Calculated properties

## initial complex formed between RhH2Cl and H2 in the gas phase before protolytic cleavage to RhH3 and HCl, multiplicity: singlet
ωB97X-D3(BJ) results
Rh-Cl distance (bond that the reaction breaks): 2.22 Å
Rh-Cl Mayer bond order (bond that the reaction breaks): 0.92
H-H distance (bond that the reaction breaks): 0.88 Å
H-H Mayer bond order (bond that the reaction breaks): 0.55
Rh-H distance (bond that the reaction forms): 1.67 Å
Rh-H Mayer bond order (bond that the reaction forms): 0.42